Calculated properties

amorphous SiO2 containing 1.4 free OH per nm², top Si atom (originally bonded to 4 O) carrying 1 dmae (the surface has 1 H on its O atoms; dmae = 2-dimethylaminoethoxide), 1.45 nm² cell
functional: r2SCAN+rVV10
remark: one patch of a glass that a learned potential made; the site is in a strained three-membered ring; the surface is metastable, as it has a lower form
net Bader charge on the Si atom: 3.34 e
total ligand charge from Bader analysis: -0.76 e
outward displacement of the Si atom: -0.12 Å
minimum Si-surface bond length: 1.61 Å
remaining back-bond count of the Si atom to the surface: 2